Computed values

At the HSE03 level, a (110)-oriented Co1 Ni1 Si1 surface in Pnma, No. 62 (5.9 Å film) shows a net moment of 0.57 μB per atom.
According to HSE06 hybrid DFT, a (100)-oriented Co3 Mn4 Ni1 surface in I4/mmm, No. 139 (4.0 Å film) has a net moment of 2.88 μB per atom.
At the r2SCAN meta-GGA level, Co1 Ir3 Si2 in Pmc21, No. 26 shows a net moment of 0.20 μB per atom.
According to HISS, a (010)-oriented Co1 O5 Sr1 Te1 surface in C2/c, No. 15 (9.4 Å film) has a net moment of 0.38 μB per atom.